Simulation summary

- amorphous oxide with a metal composition of In:Ga:Zn = 1:2:1, O atom (bonded to 1 Ga and 2 Zn; 1.75 Å from the defect) at an O vacancy holding two H (charge +2; as one H on metal and a hydroxyl; the missing O was bonded to 2 Ga and 1 Zn; nearest metals Ga at 1.7 Å, Zn at 2.1 Å, Ga at 2.9 Å, Ga at 3.1 Å and Zn at 3.3 Å): HSE06 on r2SCAN geometries (remark: such values missed their lab check; a learned potential made the glass; includes a lasting rearrangement of the glass; the sign means little, as η is near 1) ¹⁷O NMR quadrupolar coupling parameter C_Q -3.72 MHz
- amorphous oxide with a metal composition of In:Ga:Zn = 3:2:1, O atom (bonded to 1 Ga and 2 Zn; 3.07 Å from the defect) at an O vacancy with one H 2.8 Å away (charge -1; as H on metal; the missing O was bonded to 4 In; the metals nearest to the vacant site are In at 1.7 Å, In at 2.0 Å, In at 2.2 Å, In at 2.4 Å and Ga at 3.4 Å): HSE06 on r2SCAN geometries (remark: such values missed their lab check; a learned potential made the glass; it may ionize in a larger cell; metals trap two of the electrons, and in HSE06 such forms are almost never as stable as charge +1) ¹⁷O NMR quadrupolar coupling parameter C_Q 4.98 MHz